First-principles data

We ran GFN1-xTB (tight binding) on monoclinic Se3 Zr1 in P2₁/m ((001)-plane biaxial strain: +3%, cell clamped out of plane) and found that its strain energy Es is 15.37 meV atom⁻¹ and its average in-plane stress (σxx + σyy)/2 (tensile > 0) is 3.482 GPa.

When rhombohedral C1 Ge3 in R3m is calculated with GFN1-xTB (tight binding), the lowest q = 0 optical phonon frequency ν_opt (minus sign if imaginary) is 62.94 cm-1.

We ran sX-LDA on monoclinic Li1 Na2 S1 Se3 Ta1 in Cm and found that its computed electronic band gap is 3.15 eV.

When trigonal ordered Mg₀.₂₅Zn₀.₇₅Se₀.₇₅Te₀.₂₅ in P3m1 ((112̄0)-plane biaxial strain: +1%, cell clamped out of plane) is calculated with DFT-HSE06, the mean nearest-neighbour (NN) spacing is 2.526 Å, the shortest bond length from Se to its first coordination sphere is 2.488 Å and the maximum first-shell bond length around selenium is 2.614 Å.

When layered hexagonal MgMoN₂ (under 6 GPa pressure) is calculated with PET-OMAD-S (machine-learned potential), the Voigt–Reuss–Hill shear modulus is 213.3 GPa, the isotropic Young's modulus in the Voigt–Reuss–Hill (VRH) scheme is 510.9 GPa, the elastic stiffness c11 is 592.6 GPa, the elastic stiffness c12 is 168.4 GPa, the elastic stiffness c13 is 107.9 GPa and the elastic stiffness c33 is 582.3 GPa.

We ran LAK on tetragonal ordered CdS₀.₄Te₀.₆ in I4̄m2 and found that its cell volume per atom is 32.7 A^3/atom.

We ran HISS on orthorhombic Nb1 Rh5 in Cmmm ((001) biaxial strain, ε = -1.2%) and found that its cell volume per atom is 13.7 A^3/atom.

When AgAlCl4 in I-4 is calculated with PET-OMAD-S+D3(BJ) (machine-learned potential) (remark: doubtful: it relaxed to a cell whose proportions differ from the given one's by over 8%; without LO-TO splitting), the highest optical phonon frequency at Γ is 476 cm-1.

When SiGe in Amm2 (+3% shear strain between [100] and [001]) is calculated with DFT-HSE06, the lowest q = 0 optical phonon frequency ν_opt (minus sign if imaginary) is 75.50 cm-1.

When tetragonal ordered BaTe₀.₅S₀.₅ in P4/mmm is calculated with B1WC, the computed electronic band gap is 2.60 eV.

When Al3PAsSb in C2221 is calculated with optB88-vdW, the cell volume per atom is 24.6 A^3/atom.

When KAcSeTe in R3m is calculated with r2SCAN+D3(BJ), the mean electronic dielectric constant ε∞ is 4.880, the long-wavelength index of refraction (isotropic average) is 2.209 and the signed birefringence (nε − nω) is -0.266.